Computed values

The (010) surface of Ca2MnNbO6 in P21/c (ending in 2 O over Ca) was studied in r²SCAN, where its γ_surf equals 1.12 J/m2.